the gas-phase reaction Ni(EtCp)2 → NiH(EtCp) + cyclo[C(CHCH3)CHCHCHCH] by optB88-vdW//ωB97M-V (remark: the same calculation in ωB97M-V missed its lab check on main-group barriers; the saddle lies below the separated products; a bond opens before this saddle, over an unknown barrier) -> activation enthalpy ΔH‡ at 298 K, one step 175.0 kJ/mol
gas-phase reaction Al(MeCp)(CH3)2 → AlH(CH3)2 + cyclo[C(CH2)CHCHCHCH] by PBE0-D3(BJ) (remark: the same calculation in ωB97M-V missed its lab check on main-group barriers; the saddle lies below the separated products; a bond opens before this saddle, over an unknown barrier) -> activation enthalpy ΔH‡ at 298 K, one step 181.0 kJ/mol, activation entropy at 298 K and 1 bar (one step) -14 J/(mol K)
gas-phase oxidative addition Ir(EtCp) + NH3 → IrH(EtCp)(NH2) by r2SCAN-D4//ωB97X-D3(BJ) (remark: the same calculation in ωB97M-V missed its lab check on activation energies; strong spin-orbit coupling is left out) -> activation enthalpy ΔH‡ at 298 K for the singlet pathway from isolated reactants -90.5 kJ/mol
gas-phase ligand exchange InCp + Al(CH3)3 → In(CH3) + Al(CH3)2Cp by PW6B95-D3(BJ)//ωB97X-D3(BJ) (remark: not checked against measurements; the saddle lies below the separated products; a lower saddle may exist) -> activation enthalpy ΔH‡ at 298 K for the singlet pathway from isolated reactants 82.9 kJ/mol
the gas-phase reaction Ru(dmbd)(CO)2 + Si(NH2)4 → RuH(NHSi(NH2)3)(dmbd)(CO)2, second reactant: a molecular model of an amino group; surface modeled: silicon nitride; dmbd: 2,3-dimethylbutadiene by r2SCAN-D4//ωB97X-D3(BJ) (remark: not checked against measurements; part of the path wasn't followed, so the barrier may be higher) -> activation enthalpy ΔH‡ at 298 K for the singlet pathway from isolated reactants 69.6 kJ/mol
gas-phase reaction V(OMe)4 + NH3 → V(NH2)(OMe)3 + MeOH by PBE0-D3(BJ) (remark: not checked against measurements; the barrier from the reactants' complex may be much higher) -> apparent enthalpy barrier of the single step at 298 K, relative to infinitely separated reactants 48.5 kJ/mol, entropic term ΔS‡ of the one-step barrier at 298 K and 1 bar, measured from separated reactants -162 J/(mol K)
gas-phase reaction PH2(tBu) + NH3 → PH(tBu)(NH2) + H2 by CCSD(T)//PBE0-D3(BJ) (remark: not checked against measurements; the barrier from the reactants' complex may be much higher) -> apparent enthalpy barrier of the single step at 298 K, relative to infinitely separated reactants 255.9 kJ/mol
gas-phase reaction Al(CH$_3$)$_3$ + H$_2$O$_2$ → Al(CH$_3$)$_2$(OOH) + CH$_4$ by r2SCAN-D4//ωB97X-D3(BJ) (remark: the same calculation in ωB97M-V missed its lab check on activation energies) -> activation enthalpy ΔH‡ at 298 K for the singlet pathway from isolated reactants -30.1 kJ/mol
abstraction reaction NbF$_5$ + H → NbF$_4$ + HF in the gas phase by ωB97M-V//ωB97X-D3(BJ) (remark: this method missed its lab check on activation energies) -> enthalpy barrier at 298 K with respect to the free reactants on the doublet potential energy surface 59.5 kJ/mol
gas-phase reaction Co(MeCp)(CO)2 + H2 → CoH(CO)2 + MeCpH by ωB97M-V//PBE0-D3(BJ) (remark: not checked against measurements; the products need a change of spin; oxidative addition wasn't searched) -> apparent enthalpy barrier of the single step at 298 K, relative to infinitely separated reactants 206.6 kJ/mol, apparent Gibbs free energy barrier of the single step at 298 K and 1 bar, relative to infinitely separated reactants 242 kJ/mol, apparent Gibbs free energy barrier of the single step at 500 K and 1 bar, relative to infinitely separated reactants 266 kJ/mol, apparent Gibbs free energy barrier of the single step at 700 K and 1 bar, relative to infinitely separated reactants 291 kJ/mol
the gas-phase addition VOCl3 + SiH4 → V(SiH3)(OH)Cl3 by r2SCAN-D4//ωB97X-D3(BJ) (remark: not checked against measurements) -> activation enthalpy ΔH‡ at 298 K for the singlet pathway from isolated reactants 162.0 kJ/mol
gas-phase reaction SeH(iBu) → SeH2 + Me2C=CH2 by PBE0-D3(BJ) (remark: not checked against measurements) -> ΔH‡_298K for a single step 253.0 kJ/mol, entropy of activation at 298 K and 1 bar (one step) 15 J/(mol K)
bimolecular oxidative-addition reaction between MoCl$_4$(g) and NH$_3$(g) producing MoH(NH$_2$)Cl$_4$(g) by r2SCAN-D4//ωB97X-D3(BJ) (remark: the same calculation in ωB97M-V missed its lab check on activation energies) -> activation enthalpy ΔH‡ at 298 K for the singlet pathway from isolated reactants 139.0 kJ/mol
gas-phase reaction B(NiPr2)3 → BH(NiPr2)2 + iPrN=CMe2 by r2SCAN-D4//PBE0-D3(BJ) (remark: not checked against measurements) -> ΔH‡_298K for a single step 237.8 kJ/mol
the gas-phase abstraction ZnCl2 + H → ZnCl + HCl by r2SCAN-D4//ωB97X-D3(BJ) (remark: the same calculation in ωB97M-V missed its lab check on activation energies) -> enthalpy barrier at 298 K with respect to the free reactants on the doublet potential energy surface 5.2 kJ/mol
gas-phase reaction MoO2Cl2 + SiH4 → MoO2HCl + SiH3Cl by ωB97M(2)//PBE0-D3(BJ) (remark: not checked against measurements) -> apparent enthalpy barrier of the single step at 298 K, relative to infinitely separated reactants 107.7 kJ/mol
gas-phase reaction SiH3(NCO) → SiH2 + HNCO by CCSD(T)//PBE0-D3(BJ) (remark: not checked against measurements) -> ΔH‡_298K for a single step 335.2 kJ/mol
gas-phase abstraction Ru(C6H6)(chd) + H → Ru(cyclo[CH2CHCHCHCHCH])(C6H6) + H2, chd: 1,3-cyclohexadiene by PW6B95-D3(BJ)//ωB97X-D3(BJ) (remark: the same calculation in ωB97M-V missed its lab check on activation energies) -> enthalpy barrier at 298 K with respect to the free reactants on the doublet potential energy surface 3.4 kJ/mol
the gas-phase ligand exchange Ga(C2H5)3 + Si2H6 → GaH(C2H5)2 + CH3CH2SiH2SiH3 by PW6B95-D3(BJ)//ωB97X-D3(BJ) (remark: not checked against measurements) -> activation enthalpy ΔH‡ at 298 K for the singlet pathway from isolated reactants 89.1 kJ/mol
gas-phase reaction Ir(C5Me5)(cod) + NH3 → Ir(NH2)(cod) + C5Me5H, cod: 1,5-cyclooctadiene by PBE0-D3(BJ) (remark: not checked against measurements; the saddle lies below the separated products; the functionals disagree widely; the barrier from the reactants' complex may be much higher) -> apparent enthalpy barrier of the single step at 298 K, relative to infinitely separated reactants 169.8 kJ/mol, entropic term ΔS‡ of the one-step barrier at 298 K and 1 bar, measured from separated reactants -173 J/(mol K)
insertion reaction SiHCl$_3$ + SiH$_2$ → SiH$_2$ClSiHCl$_2$ in the gas phase by CCSD(T)//ωB97X-D3(BJ) (remark: the same calculation in ωB97M-V missed its lab check on activation energies) -> activation enthalpy ΔH‡ at 298 K for the singlet pathway from isolated reactants -9.7 kJ/mol
gas-phase reaction CH3N(CH3)CH2CH2NCH2 → HN(CH3)2 + CH2CHNCH2 by PBE0-D3(BJ) (remark: the same calculation in ωB97M-V missed its lab check on main-group barriers) -> activation enthalpy ΔH‡ at 298 K, one step 210.6 kJ/mol, activation entropy at 298 K and 1 bar (one step) -5 J/(mol K)
gas-phase reaction Zn(OiPr)2 → ZnH(OiPr) + Me2CO by CCSD(T)//PBE0-D3(BJ) (remark: not checked against measurements) -> ΔH‡_298K for a single step 134.3 kJ/mol
gas-phase reaction BH2OH → BHO + H2 by ωB97M(2)//PBE0-D3(BJ) (remark: the same calculation in ωB97M-V missed its lab check on main-group barriers) -> activation enthalpy ΔH‡ at 298 K, one step 234.4 kJ/mol
MoO$_2$I$_2$ + SiH$_4$ → MoO(SiH$_3$)(OH)I$_2$ (addition, gas phase) by PW6B95-D3(BJ)//ωB97X-D3(BJ) (remark: not checked against measurements) -> activation enthalpy ΔH‡ at 298 K for the singlet pathway from isolated reactants 164.5 kJ/mol
gas-phase reaction Sn(OtBu)4 + NH3 → Sn(NH2)(OtBu)3 + tBuOH by ωB97M-V//PBE0-D3(BJ) (remark: not checked against measurements; the saddle lies below the separated products; the barrier from the reactants' complex may be much higher) -> apparent enthalpy barrier of the single step at 298 K, relative to infinitely separated reactants 32.6 kJ/mol, apparent Gibbs free energy barrier of the single step at 298 K and 1 bar, relative to infinitely separated reactants 80 kJ/mol, apparent Gibbs free energy barrier of the single step at 500 K and 1 bar, relative to infinitely separated reactants 112 kJ/mol, apparent Gibbs free energy barrier of the single step at 700 K and 1 bar, relative to infinitely separated reactants 143 kJ/mol
gas-phase reaction SiH3(NEt2) + NH3 → SiH3(NH2) + HNEt2 by PBE0-D3(BJ) (remark: not checked against measurements; the barrier from the reactants' complex may be much higher) -> apparent enthalpy barrier of the single step at 298 K, relative to infinitely separated reactants 90.8 kJ/mol, entropic term ΔS‡ of the one-step barrier at 298 K and 1 bar, measured from separated reactants -175 J/(mol K)
oxygen-transfer redox reaction Pt(CH$_3$)$_2$(g) + N$_2$O(g) → PtO(CH$_3$)$_2$(g) + N$_2$(g) by ωB97M-V//ωB97X-D3(BJ) (remark: this method missed its lab check on activation energies) -> activation enthalpy ΔH‡ at 298 K for the singlet pathway from isolated reactants 106.0 kJ/mol
the gas-phase reaction AlH2(NMe2) → AlH3 + MeN=CH2 by PBE0-D3(BJ) (remark: not checked against measurements; the saddle lies below the separated products) -> ΔH‡_298K for a single step 154.6 kJ/mol, entropy of activation at 298 K and 1 bar (one step) 7 J/(mol K)
gas-phase reaction Si(nPr)(OMe)3 → SiH(nPr)(OMe)2 + HCHO by PBE0-D3(BJ) (remark: not checked against measurements) -> ΔH‡_298K for a single step 290.7 kJ/mol, entropy of activation at 298 K and 1 bar (one step) -28 J/(mol K)
gas-phase reaction ZnH(hmds) → Zn + SiMe3(NHSiMe3), hmds: bis(trimethylsilyl)amido by CCSD(T)//PBE0-D3(BJ) (remark: not checked against measurements) -> ΔH‡_298K for a single step 277.0 kJ/mol
gas-phase reaction AlH2(CH3CH(CH3)O) → AlH3 + CH3C(CH3)O by r2SCAN+rVV10//PBE0-D3(BJ) (remark: the same calculation in ωB97M-V missed its lab check on main-group barriers; the saddle lies below the separated products) -> activation enthalpy ΔH‡ at 298 K, one step 111.8 kJ/mol